DFT results

Compound & System & Method & Remark & Formation energy w.r.t. H2 gas [eV] & Weakening of adsorption relative to the clean surface (positive if weaker) [eV] \\
\hline
atomic H adsorbed on Si-terminated tetragonal WSi2(112) precovered with 12.1 Si per nm² & 1.24 nm² cell & RPBE//rev-vdW-DF2 & the same calculation in rev-vdW-DF2 missed its lab check on clean surfaces; the surface itself rearranges & -0.18 & 0.35 \\